{"formula": "Cu2Co(AsO4)2", "sg": "P-1", "xc": "r²SCAN+U", "modulus of elasticity in shear [GPa]": 37.1, "elastic modulus [GPa]": 94.4, "lateral contraction ratio ν": 0.27, "mass density [g cm⁻³]": 4.98, "bulk modulus [GPa]": 52.4, "universal elastic anisotropy (AU)": 3.8}
{"formula": "Zr5Sn3C", "sg": "P63/mcm", "xc": "r²SCAN", "modulus of elasticity in shear [GPa]": 76.3, "elastic modulus [GPa]": 189, "lateral contraction ratio ν": 0.24, "mass density [g cm⁻³]": 7.51, "bulk modulus [GPa]": 120, "universal elastic anisotropy (AU)": 0.02}
{"formula": "Cr2MnFeAl2", "sg": "No. 99", "xc": "r²SCAN", "modulus of elasticity in shear [GPa]": 64.0, "elastic modulus [GPa]": 158, "lateral contraction ratio ν": 0.23, "mass density [g cm⁻³]": 5.44, "bulk modulus [GPa]": 97.3, "universal elastic anisotropy (AU)": 5.3}
{"formula": "Ni3AuC", "sg": "No. 221", "xc": "r²SCAN", "modulus of elasticity in shear [GPa]": 71.8, "elastic modulus [GPa]": 194, "lateral contraction ratio ν": 0.35, "mass density [g cm⁻³]": 11.6, "bulk modulus [GPa]": 222, "universal elastic anisotropy (AU)": 0.29}